{"compound": "pyrochlore Y₂V₂O₇", "system": "neutral vacancy on the O sublattice, 48f position, fractional coordinates 0.42, 0.12, 0.12, oxygen-rich environment", "method": "r2SCAN+U", "total moment difference (final − initial) [μB]": 2}
{"compound": "Mg(Ta₀.₃₅₇Bi₀.₆₄₃)₂O₆", "space_group": "P4₂/mnm", "system": "random solid solution", "method": "HSE06 hybrid DFT", "computed band gap with SOC [eV]": 2.00, "computed bowing constant of the band gap [eV]": 1.36}
{"compound": "wurtzite AlN", "space_group": "P63mc", "system": "Li on Al's site next to Zn on Al's site", "method": "HSE06 hybrid DFT", "remark": "shallow levels aren't counted", "upper limit of the stable charge-state range [e]": 1, "lowest charge at which the defect is stable [e]": -3}
{"compound": "LaNiBi", "space_group": "F-43m", "system": "(111) surface, ending in Bi over Ni, from the bulk band edges", "method": "r2SCAN meta-GGA", "valence band maximum below the vacuum level [eV]": 4.96}
{"compound": "MgZnSe₂", "space_group": "R3m", "system": "vacancy on the Mg sublattice", "method": "r2SCAN+rVV10 with HSE06 band edges", "(−1/−2) defect level above the top of the valence band [eV]": 1.61, "(−1/−2) defect level below the bottom of the conduction band [eV]": 1.16}
{"compound": "Ba₂Sb(001)", "space_group": "I4/mmm", "system": "outermost layer Ba, subsurface Sb", "method": "r2SCAN+rVV10", "Δz of surface Ba (positive away from the slab center) [Å]": -0.06}
{"compound": "BaDyCuTe3", "space_group": "Cmcm", "system": "(011) surface, ending in Cu over Te", "method": "r2SCAN+rVV10", "specific surface energy [J/m²]": 0.52}
{"compound": "Zn3BeSe4", "space_group": "I-42m", "system": "Be vacancy", "method": "r2SCAN with HSE06 band edges", "(−1/−2) defect level above the top of the valence band [eV]": 1.01, "(−1/−2) defect level below the bottom of the conduction band [eV]": 1.97}
{"compound": "Hf₂(CN₂)N₂(101̄0)", "space_group": "P3̄m1", "system": "outermost layer half a layer of CN₂, subsurface HfN, from the bulk band edges", "method": "HSE06 hybrid DFT", "E_vac − E_CBM [eV]": 2.17}
{"compound": "KTbS2", "space_group": "R-3m", "system": "P on S's site, in the growth that favours it most", "method": "r2SCAN+rVV10 with HSE06 band edges", "remark": "further charges may be stable", "formation energy (charge +3, Fermi level at VBM) [eV]": -0.26, "formation energy (charge +2, Fermi level at VBM) [eV]": 0.27, "formation energy (charge +1, Fermi level at VBM) [eV]": 0.91, "formation energy (charge 0, Fermi level at VBM) [eV]": 1.46, "formation energy (charge -1, Fermi level at VBM) [eV]": 2.96}
{"compound": "Ge", "system": "complex formed by a substitutional Al dopant and a substitutional Bi dopant", "method": "HSE06 hybrid DFT", "defect magnetic moment μ in the q = 0 state [μB]": 0}
{"compound": "Ga8SbAs7", "space_group": "F-43m", "system": "(100) surface, ending in half a plane of Ga over 4 As, from the bulk band edges", "method": "r2SCAN meta-GGA", "E_vac − E_CBM [eV]": 3.84}
{"compound": "BeTeSe (75.4% Se)", "space_group": "F4̄3m", "system": "random solid solution", "method": "r2SCAN meta-GGA", "mean Be–Te NN distance [Å]": 2.40, "mean Be–Se NN distance [Å]": 2.26}
{"compound": "monoclinic HfO₂", "space_group": "P2₁/c", "system": "complex formed by a Mg-for-Hf substitution and a Nb-for-Hf substitution", "method": "HSE06 hybrid DFT", "remark": "the host may rearrange around Mg_Hf–Nb_Hf(+1); the host may rearrange around Mg_Hf(+2)", "E_b (Fermi level at the host's own trapped hole's level, energy released on pairing) [eV]": -0.31}
{"compound": "B2 YAg(110)", "system": "outermost layer YAg, subsurface YAg", "method": "r2SCAN meta-GGA", "specific surface energy [J/m²]": 1.08}
{"compound": "chalcopyrite ZnSiSb₂", "system": "Si self-interstitial", "method": "HSE06 hybrid DFT", "remark": "further charges may be stable", "(+2/0) defect level above the top of the valence band [eV]": 0.50, "(+2/0) defect level below the bottom of the conduction band [eV]": 0.68, "(0/−1) defect level above the top of the valence band [eV]": 0.85, "(0/−1) defect level below the bottom of the conduction band [eV]": 0.32, "(−1/−2) defect level above the top of the valence band [eV]": 0.88, "(−1/−2) defect level below the bottom of the conduction band [eV]": 0.29}
{"compound": "ZrVO4", "space_group": "P2/c", "system": "(001) surface, ending in O over O and ZrV", "method": "r2SCAN+U", "magnetization integrated within the sphere around each topmost V atom [μB]": 0.72}
{"compound": "SrMgP₃O₂N₅", "space_group": "P2₁/c", "system": "Li-for-Mg substitution", "method": "r2SCAN with HSE06 band edges", "remark": "further charges may be stable", "no-phonon line energy for electron trapping by the defect in charge state 0 [eV]": 4.63, "relaxation energy E_rel (electron capture, initial charge 0) [eV]": 0.81, "mean phonon energy E_ph for capture of an electron by the 0 charge state [meV]": 99, "S (Huang–Rhys, lower bound) for e⁻ capture at q = 0": 8.2, "classical ΔE_b for nonradiative electron capture at charge 0 [eV]": 4.51, "PL peak position for radiative electron capture by the 0 charge state [eV]": 3.82}
{"compound": "Y₀.₂₅Pr₀.₇₅VO₃", "space_group": "Pnma", "system": "random solid solution", "method": "r2SCAN+U", "heat of mixing [meV atom⁻¹]": 8.2, "alloy interaction parameter [eV per shared site]": 0.219, "non-4f contribution to the net spin moment [μB/atom]": 0.40, "density ρ [g/cm³]": 6.33, "volume expansion relative to Vegard's rule [%]": 0.2}
{"compound": "Cu₂MgSiS₄", "space_group": "I4̄2m", "system": "Mn-for-Mg substitution", "method": "r2SCAN with HSE06 band edges", "remark": "Its formation energy is below zero at every Fermi level, so either the crystal takes up this defect in bulk, or a competing phase that would limit it isn't listed", "unpaired-spin count for q = 0": 5, "unpaired-spin count for q = -1": 4}
{"compound": "WMoS₄", "space_group": "Amm2", "system": "Mo self-interstitial, Δμ at the growth limit of lowest defect ΔH_f", "method": "r2SCAN+rVV10 with HSE06 band edges", "formation energy (charge +3, Fermi level at VBM) [eV]": 3.15, "formation energy (charge +2, Fermi level at VBM) [eV]": 2.87, "formation energy (charge +1, Fermi level at VBM) [eV]": 3.14, "formation energy (charge 0, Fermi level at VBM) [eV]": 4.09, "formation energy (charge -1, Fermi level at VBM) [eV]": 5.36, "formation energy (charge -2, Fermi level at VBM) [eV]": 7.03}
{"compound": "ZnInAsTe", "space_group": "R3m", "system": "vacancy on the Te sublattice", "method": "DD-RSH-CAM", "remark": "further charges may be stable", "(+2/0) defect level above the top of the valence band [eV]": 0.77, "(+2/0) defect level below the bottom of the conduction band [eV]": 0.44}
{"compound": "Ca3Si8P14", "space_group": "P21/c", "system": "C on P's site, site 4e at 0.42 0.68 0.72, in the growth that favours it most", "method": "r2SCAN with HSE06 band edges", "E_form (E_F at midgap) [eV]": 1.30}
{"compound": "SrTe₃O₈", "space_group": "P4₂/m", "system": "vacancy on the Sr sublattice, Δμ at the growth limit of lowest defect ΔH_f", "method": "r2SCAN with HSE06 band edges", "remark": "further charges may be stable", "formation energy (charge -2, Fermi level at VBM) [eV]": 3.76}
{"compound": "In2AlAs3", "space_group": "I-4m2", "system": "Cr on In's site", "method": "r2SCAN+rVV10 with HSE06 band edges", "luminescence band width at 300 K for capture of a hole by the defect with charge -1 [eV]": 0.21}
{"compound": "LaRuSn₃", "space_group": "Pm3̄n", "system": "neutral vacancy on the Ru sublattice, ruthenium-rich environment", "method": "r2SCAN meta-GGA", "unrelaxed defect formation energy [eV]": 1.53, "total moment difference (final − initial) [μB]": 0.0}
{"compound": "Ag₆Mo₁₀O₃₃", "space_group": "P1̄", "system": "Cl-for-O substitution, 2i site at (0.04, 0.62, 0.63)", "method": "HSE06 hybrid DFT", "(+1/0) defect level above the top of the valence band [eV]": 1.44, "(+1/0) defect level below the bottom of the conduction band [eV]": 1.68, "(0/−1) defect level above the top of the valence band [eV]": 2.91, "(0/−1) defect level below the bottom of the conduction band [eV]": 0.21}
{"compound": "tetragonal SrHfO3", "space_group": "I4/mcm", "system": "(110) surface, ending in Sr2O2 over O, from the bulk band edges", "method": "r2SCAN meta-GGA", "valence band maximum below the vacuum level [eV]": 4.60}
{"compound": "α-SnO", "space_group": "P4/nmm", "system": "complex formed by a Ga-for-Sn substitution and a Na-for-Sn substitution", "method": "HSE06 hybrid DFT", "E_b (Fermi level at the valence band maximum, energy released on pairing) [eV]": 0.35, "E_b (Fermi level in the middle of the gap, energy released on pairing) [eV]": 0.13, "E_b (Fermi level at the conduction band minimum, energy released on pairing) [eV]": -0.09, "E_b (neutral defects, energy released on pairing) [eV]": 0.51}
{"compound": "Bi₂Ge₃Te₆(011̄8)", "space_group": "R3m", "system": "outermost layer Te, subsurface Bi, Te, Bi, Te, Ge and Te", "method": "r2SCAN+rVV10", "work function Φ [eV]": 4.51}
{"compound": "Rh₂TeO₆(110)", "space_group": "P4₂/mnm", "system": "outermost layer 3 O, subsurface Rh₄Te₂O₆", "method": "r2SCAN meta-GGA", "work function Φ [eV]": 6.21}
{"compound": "ZnMo2O7", "space_group": "P21", "system": "Co on Zn's site", "method": "DD-RSH-CAM", "remark": "further charges may be stable", "(+3/+1) defect level above the top of the valence band [eV]": 0.76, "(+3/+1) defect level below the bottom of the conduction band [eV]": 6.30, "(+1/0) defect level above the top of the valence band [eV]": 2.97, "(+1/0) defect level below the bottom of the conduction band [eV]": 4.09, "(0/−1) defect level above the top of the valence band [eV]": 6.47, "(0/−1) defect level below the bottom of the conduction band [eV]": 0.59}